Simulation summary

| crystal | space group | method | lowest optical phonon at the zone centre (negative if imaginary) [cm⁻¹] |
|---|---|---|---|
| FeCoNi2 | Pmm2 | MEAM (force field) | 103.0 |